Simulation summary

| formula | symmetry | case | theory | remark | result |
|---|---|---|---|---|---|
| low-cristobalite SiO2(101) carrying 4.9 single silanol (≡Si–OH) sites per nm² | - | etch step (*O)3SiH + HCl(g) → (*O)2SiHCl + *OH (HCl breaking the Si-O back bond), 1.63 nm² surface cell | r²SCAN+rVV10 | - | vacuum-aligned HOMO level of the starting slab -8.08 eV; slab conduction band minimum (CBM) including surface states, relative to vacuum, before reaction -1.38 eV; Δμ⊥ per cell (initial surface → TS, outward positive) -0.24 e Å |
| clean Si(001)-2×1, with its top two layers of Ge | - | reaction SiHCl3(g) → SiHCl2* + Cl* (dissociative adsorption; the two halves go to the two atoms of one dimer) at whichever two nearby dimer atoms give the lowest path (bare Ge and bare Ge), 2.36 nm² cell | transition-state theory on HSE06-D3(BJ)//r²SCAN+rVV10 | r2SCAN+rVV10 missed its lab check on barriers | log10 of the number of barrier crossings per second per free site from the gas at 1 Torr, 400 °C 1.4; log10 of the number of barrier crossings per second per free site from the gas at 1 Torr, 600 °C 1.3; log10 of the number of barrier crossings per second per free site from the gas at 1 Torr, 800 °C 1.3; log10 of the number of barrier crossings per second per free site from the gas at 1 Torr, 1000 °C 1.4; log10 of the rate coefficient in s⁻¹ for crossing the barrier out of the adsorbed state at 400 °C 8.7; log10 of the rate coefficient in s⁻¹ for crossing the barrier out of the adsorbed state at 600 °C 9.3 |
| In-Ga-Zn oxide (amorphous, 1:3:2 metal atomic ratio) | - | Ga atom (with a share of the trapped electrons; neighbours O at 1.80, 1.86 and 1.96 Å; nearest metal Ga at 2.47 Å; 1.45 Å from the defect) at an O vacancy (charge 0; the missing O was bonded to 3 Ga; nearest metals Ga at 1.4 Å, Ga at 1.7 Å, Ga at 2.1 Å, Ga at 3.5 Å and Ga at 3.5 Å) | r²SCAN | such values missed their lab check; a learned potential made the glass | ⁷¹Ga C_Q 20.2 MHz; asymmetry parameter of the nuclear quadrupole interaction 0.58 |
| ZrO2 in the polar orthorhombic Pca2_1 structure with Al replacing 6.25% of the cations and O vacancies on 1.56% (compensating) and 3.12% (uncompensated) of the O sites | - | 0 GPa, one Zr30Al2O61 quasirandom supercell, spatially uniform +P to −P switching, cross-plane oxygen motion through Pbcm | GGA-PBEsol | not checked against measurements | barrier height for polarization switching 134.3 meV per formula unit; energy difference between the reversed and initial states at fixed dopant positions 48.5 meV per formula unit; ferroelectric polarization Ps along c, half of the total reversal 2P_s 70.0 μC/cm2 |
| diffusion of the interstitial O along the Σ5 (310)[001] symmetric tilt grain boundary in CsCl-type RuAl | - | - | r²SCAN | not checked against measurements | defect formation energy at the boundary minus that of the same defect in bulk RuAl -1.69 eV |
| a-InGaZnO4 (low density, 5.53 g/cc) | - | In atom (bonded to 4 O; 3.39 Å from the defect) at an O vacancy (charge 0; the missing O was bonded to 1 In, 1 Ga and 1 Zn; nearest metals Zn at 2.2 Å, In at 2.2 Å, Ga at 2.6 Å, Zn at 3.2 Å and Zn at 3.3 Å) | r²SCAN | not checked against measurements; a learned potential made the glass; it may ionize in a larger cell; with the core hole its sign may differ | In 1s XPS binding energy shift (initial-state approximation) referenced to the mean of all In sites in the defect-free film 0.10 eV; initial-state ΔBE(In 1s) vs. the same atom without the defect -0.15 eV |
| polar orthorhombic (Pca21) Hf0.5Zr0.5O2 with Ti on 6.25% of the cation sites | - | (111) film at +3% biaxial strain, one quasi-random Hf15Zr15Ti2O64 cell | r²SCAN+rVV10 | not checked against measurements | cell parameter a 5.331 Å; cell length b 5.084 Å; c 5.090 Å |
| OH adsorbed on Al/Sc-terminated Al3Sc(111) | - | surface cell area 1.16 nm² | RPBE//rev-vdW-DF2 | not checked against measurements; the surface itself rearranges; at best metastable in rev-vdW-DF2 | average formation energy per adsorbate at a coverage of 15.5 nm⁻², relative to gas-phase H2O and H2 -0.73 eV |
| amorphous Si3N4, surface groups: 4.3 NH2/nm² + 4.3 NH/nm² | - | methoxo(methyl)bis(methylcyclopentadienyl)hafnium adsorbed on a full inhibitor layer of acetylacetone (enol) (bound by Hacac + NH2* → C5H7O2* + NH3; 3.4 per nm²), surface cell area 1.16 nm², p = 10 Pa | transition-state theory on r²SCAN+rVV10 | not checked against measurements; one patch of a glass that a learned potential made; the slab has a lower form; with estimated vibrations | base-10 logarithm of the equilibrium fractional coverage of the intact adsorbate at 250 °C, without reactions -8.0 |
| CaAuCd | Pnma | geometry optimized at the r²SCAN level, axis convention b < a < c | LAK + Boltzmann transport with a constant mean free path | the same calculation in r2SCAN missed its lab check; a component's sign depends on the scattering that is assumed | ordinary Hall coefficient for B ∥ a and ωcτ ≪ 1 at 295 K (RH < 0 for electrons) 3.11 ×10⁻¹⁰ m³/C; initial slope dρ_H/dB of the ordinary Hall resistivity for B ∥ b at 295 K (negative if electron-like) -2.24 ×10⁻¹⁰ m³/C; ordinary part of the weak-field Hall coefficient at 295 K for H//c (RH < 0 if electron-like) 1.61 ×10⁻¹⁰ m³/C; ordinary Hall coefficient R0 in the weak-field limit at 295 K, averaged over directions (negative for electron-like carriers) 0.828 ×10⁻¹⁰ m³/C |
| gas-phase dissociative ionization e⁻ + MoCp(NH2) → Mo(NH2)⁺ + Cp + 2 e⁻ | - | - | ωB97M-V//ωB97X-D3(BJ) | not checked against measurements | thermodynamic threshold (T = 0 K) 10.61 eV |
| 0.25 ML O(hcp)/Ru(0001)-(2×2) | - | Cl atom (bonded to Al, and to Ru of the surface) of intact adsorbed AlCl3, coverage 0.99 × 10¹⁴ cm⁻² | PBEsol ΔSCF on r²SCAN+rVV10 geometries | not checked against measurements | Cl 2p3/2 XPS chemical shift referenced to Cl bonded to Al in the free AlCl3 molecule after addition of the adsorbate-free surface's work function -2.34 eV |